Calculated properties

AgB2S4O16 (110) surface (space group P-1), O termination above a half-occupied layer of O, S (out of SO), O (out of SO), a half-occupied layer of O, O, B, S, O and O
functional: DFT (r2SCAN)
filled surface states above valence top: 0.54 eV
tensile surface stress averaged over directions: -0.3 N/m

BeGeN2 (110) surface (space group Pna21), GeN termination above GeN and BeN
functional: DFT (r2SCAN)
filled surface states above valence top: 0.55 eV
empty surface states below conduction bottom: 2.51 eV
tensile surface stress averaged over directions: 1.5 N/m

KPrS2 (10-14) surface (space group R-3m), S termination above KPr
functional: r²SCAN+rVV10
remark: 4f levels left out
filled surface states above valence top: 0.17 eV
tensile surface stress averaged over directions: 0.5 N/m

Ba3Al4O9 (100) surface (space group P-1), BaO termination above Ba
functional: DFT (r2SCAN)
filled surface states above valence top: 0.23 eV
empty surface states below conduction bottom: 0.46 eV
tensile surface stress averaged over directions: 0.4 N/m

lithium niobate-type ZnGeO3 (11-20) surface, O termination above O and O
functional: DFT (r2SCAN)
filled surface states above valence top: 0.99 eV
tensile surface stress averaged over directions: 2.8 N/m

ordered CuGa0.5Al0.5O2 (10-10) surface (space group P-3m1), CuO2 termination above GaAl
functional: DFT (r2SCAN)
filled surface states above valence top: 0.33 eV
empty surface states below conduction bottom: 0.10 eV
tensile surface stress averaged over directions: 2.1 N/m

Li2Cu2TeO6 (10-1) surface (space group C2/m), O termination above 2 O
functional: DFT (r2SCAN)
filled surface states above valence top: 0.50 eV
tensile surface stress averaged over directions: 1.3 N/m

CaSeO4 (space group I41/a), (101) surface, ending in Ca over O
functional: DFT (r2SCAN)
filled surface states above valence top: 0.24 eV
tensile surface stress averaged over directions: 0.6 N/m

ScAl2F9 (0001) surface (space group P-3m1), a half-occupied layer of F termination above Al
functional: DFT (r2SCAN)
filled surface states above valence top: 1.14 eV
empty surface states below conduction bottom: 0.63 eV
tensile surface stress averaged over directions: -0.2 N/m

ordered Mg0.75Zn0.25O (201) surface (space group Cmmm), Mg3ZnO4 termination above Mg3ZnO4
functional: DFT (r2SCAN)
filled surface states above valence top: 0.26 eV
empty surface states below conduction bottom: 0.57 eV
tensile surface stress averaged over directions: 3.7 N/m

KNaMoO2F4 (001) surface (space group P4/nmm), O termination above Na
functional: DFT (r2SCAN)
filled surface states above valence top: 0.35 eV
tensile surface stress averaged over directions: 0.2 N/m

8H-ZnS (space group P63mc), (10-10) surface, ending in half a plane of Zn2S2 over Zn3S3
functional: DFT (r2SCAN)
filled surface states above valence top: 2.43 eV
empty surface states below conduction bottom: 0.17 eV
tensile surface stress averaged over directions: -0.1 N/m

GdTi2O5 (100) surface (space group Pbam), 2 O termination above Gd
functional: r²SCAN+U
filled surface states above valence top: 0.14 eV
tensile surface stress averaged over directions: -2.7 N/m

BaGa2B2O7 (110) surface (space group Cmcm), O termination above GaO2
functional: DFT (r2SCAN)
filled surface states above valence top: 0.37 eV
tensile surface stress averaged over directions: 0.9 N/m

Ca4Ru2O9 (100) surface (space group P21/c), a half-occupied layer of Ca termination above O and Ca
functional: DFT (r2SCAN)
filled surface states above valence top: 0.16 eV
empty surface states below conduction bottom: 0.15 eV
tensile surface stress averaged over directions: 0.6 N/m

Ga2AlN3 (010) surface (space group Imm2), GaN termination above AlN
functional: DFT (r2SCAN)
filled surface states above valence top: 0.19 eV
empty surface states below conduction bottom: 0.16 eV
tensile surface stress averaged over directions: -0.7 N/m

ordered GaAs0.75P0.25 (210) surface (space group P-43m), a half-occupied layer of As termination above 2 Ga
functional: DFT (r2SCAN)
filled surface states above valence top: 0.48 eV
tensile surface stress averaged over directions: 0.5 N/m

LiPdGaF6 (10-10) surface (space group P-31c), LiF2 (out of LiGaF4) termination above GaF2 (out of LiGaF4) and Pd2F4
functional: DFT (r2SCAN)
filled surface states above valence top: 0.26 eV
empty surface states below conduction bottom: 0.72 eV
tensile surface stress averaged over directions: 0.2 N/m

Mg4VO5 (110) surface (space group I4/m), MgO termination above MgO and VO
functional: r²SCAN+U
filled surface states above valence top: 0.30 eV
empty surface states below conduction bottom: 1.53 eV
tensile surface stress averaged over directions: 1.4 N/m

C2H5KN3O3PS2 (001) surface (space group P-1), H termination above HS
functional: r²SCAN+rVV10
filled surface states above valence top: 0.17 eV
tensile surface stress averaged over directions: 0.2 N/m

CaBiVO5 (011) surface (space group Pbca), O termination above CaV
functional: DFT (r2SCAN)
filled surface states above valence top: 1.01 eV
empty surface states below conduction bottom: 0.57 eV
tensile surface stress averaged over directions: -0.4 N/m

LaMoO4F (11-1) surface (space group C2/m), O termination above MoO and O
functional: DFT (r2SCAN)
filled surface states above valence top: 0.80 eV
tensile surface stress averaged over directions: 0.4 N/m

Ca5As4P4 (110) surface (space group C2/m), a half-occupied layer of Ca termination above As
functional: DFT (r2SCAN)
filled surface states above valence top: 0.31 eV
tensile surface stress averaged over directions: 0.1 N/m

Y(SeO3)F (001) surface (space group P21/m), O termination above Se
functional: DFT (r2SCAN)
filled surface states above valence top: 0.77 eV
tensile surface stress averaged over directions: 1.3 N/m

LuAlO3 perovskite (100) surface, 2 O termination above Lu
functional: DFT (r2SCAN)
filled surface states above valence top: 0.50 eV
empty surface states below conduction bottom: 2.33 eV
tensile surface stress averaged over directions: 1.5 N/m

HfGe2O6 (11-1) surface (space group C2/c), O termination above Ge
functional: DFT (r2SCAN)
filled surface states above valence top: 0.68 eV
tensile surface stress averaged over directions: 0.0 N/m

Ta9VO25 (100) surface (space group I-4), a half-occupied layer of O termination above TaO2
functional: DFT (r2SCAN)
filled surface states above valence top: 0.36 eV
tensile surface stress averaged over directions: 2.7 N/m

MgSiP2 (110) surface (space group Pna21), MgP termination above Mg
functional: DFT (r2SCAN)
filled surface states above valence top: 0.81 eV
empty surface states below conduction bottom: 0.52 eV
tensile surface stress averaged over directions: 0.4 N/m

TiO(SO4) (space group Pnma), (001) facet, O termination above Ti
functional: DFT (r2SCAN)
filled surface states above valence top: 0.27 eV
empty surface states below conduction bottom: 0.36 eV
tensile surface stress averaged over directions: 0.0 N/m

CrTiWO6 (110) surface (space group P42nm), O (out of 3 O) termination above 2 O (out of 3 O) and Cr2Ti2W2O6
functional: r²SCAN+U
filled surface states above valence top: 0.50 eV
tensile surface stress averaged over directions: 1.3 N/m

HfSiO4 (space group I41/amd), (101) surface, ending in Hf over 2 O
functional: DFT (r2SCAN)
filled surface states above valence top: 0.76 eV
empty surface states below conduction bottom: 0.89 eV
tensile surface stress averaged over directions: -0.2 N/m

Rb8ZrMo6O24 (010) surface (space group C2/m), 2 O termination above Rb2O2
functional: DFT (r2SCAN)
filled surface states above valence top: 0.30 eV
tensile surface stress averaged over directions: -0.2 N/m